formula	system	method	remark	separation between the attacked Se and the departing Se [angstrom]	distance of the molecule's attacking hydrogen atom from the attacked selenium atom [angstrom]	r(attacking H···transferred H) [angstrom]	r(leaving Se···transferred H) [angstrom]
As₂Se₃ glass	reaction Se-Se + H2 → Se-H + H-Se of one molecule with one Se-Se bond, at one 2.37 Å bond picked for a low product, with the attacked Se bonded to 1 Se and 1 As, and the leaving Se to 1 Se and 1 As at an angle of 97° to the bond, in the product	r²SCAN+rVV10	a learned potential made the glass	4.27	1.48	3.37	1.48